First-principles data

NH2/H-terminated Si(100)-(2×1) (one of each per dimer, all NH2 on one side of the row), etch step (*Si)2(*SiH)Si(NH2) + HF(g) + H2O(g) → (*Si)2(*SiH)SiF + H2O(g) + NH3(g) (HF replacing NH2, with H2O as the proton's relay), 1.18 nm² cell
functional: r²SCAN+rVV10
length of the new Si-F bond in the product: 1.63 Å